DFT results

Ir$_{3}$Co$_{8}$FeB$_{4}$ [Pm] / r2SCAN / pressure coefficient of the highest zone-center phonon frequency 3.38 cm⁻¹ per GPa / −∂ln ω/∂ln V of the highest-frequency phonon at Γ 1.31 / dω/dP of the highest Raman-active mode 3.38 cm⁻¹ per GPa / lowest mode Grüneisen parameter among Γ-point phonons above 50 cm⁻¹ 0.81 / bulk modulus K under hydrostatic loading 259 GPa / maximum zone-center phonon frequency without the nonanalytic correction 668 cm-1